Calculated properties

Compound; Space group; Method; Calculated least direct gap [eV]
LiGaGe2As4; I-42m, #121; HSE06 hybrid DFT; 0.56